Simulation summary

Task: estimate the r2SCAN result for GdKTe₆Th (space group Amm2).
Answer: MCIA on the germanium (001) substrate for mismatch up to 2% 241 Å² and misfit strain for the best simple lattice match to Ge(001) 9.3 %

Task: estimate the r2SCAN result for Gd2ZnTiO6 (space group P21/c).
Answer: MCIA on the germanium (001) substrate for mismatch up to 2% 129 Å² and misfit strain for the best simple lattice match to Ge(001) 4.5 %